Simulation summary

When Ag3PuCl8 [C2/m] is calculated with r2SCAN+rVV10, the modulus of the Ag atomic spin moment with SO coupling is 0.15 μB, the modulus of the Pu atomic spin moment with SO coupling is 3.69 μB and the total ms (with SOC) is 2.86 μB per formula unit.